DFT results

| formula | symmetry | case | theory | remark | result |
|---|---|---|---|---|---|
| Y₃O₄Cl | #63 | - | DFT-HSE06 | - | unit-cell parameter a 4.025 Å; cell length b 11.60 Å; unit-cell parameter c 11.58 Å |
| Cd₂HgSe₃ | #44 | Li_Hg center, 1/5 substitution | rev-vdW-DF2 | doubtful: it includes the strain energy of another functional's geometry | energy of substitution -1.14 eV |
| HgPb2Br4 | C2/m | - | DFT-PBEsol | - | average volume per atom 36.7 A^3/atom |
| wolframite-type ScTaO₄ | - | Se_Ta center, 1/4 substitution | DFT-HSE06 | - | computed maximum bandgap in the neighbourhood of the Fermi energy 2.493 eV; computed occupied-unoccupied gap 1.288 eV; net μ_spin per cell 1 μ_B; highest spin magnetic moment among all atomic sites 0.158 μ_B |
| RhCo₃Pt | #160 | (11-20) slab, 6.5-Å-thick slab | DFT-PBEsol | - | γ_surf 2.47 J m-2 |
| tetragonal Sr₂CoOsO₆ | - | (100) slab, 8.2-Å-thick slab | DFT-HSE06 | - | computed bandgap energy 0.00 eV |
| FeNi₄ | #12 | (100) slab, 7.1-Å-thick slab | DFT-PBEsol | - | D(E) averaged from about 0.2 eV below to about 0.2 eV above E_F 1.404 states/eV per atom; spin polarization around the Fermi energy -75.85 %; highest spin magnetic moment among all atomic sites 2.744 μ_B |
| Ni₅GeAs₂ | #71 | (001) slab, 11.2-Å-thick slab | DFT-r2SCAN | - | D(E) averaged from about 0.2 eV below to about 0.2 eV above E_F 0.584 states/eV per atom |